PBE gives Au2Sn5 (I4/mmm) (at 8 GPa) an atomic volume of 22.3 Å³/atom.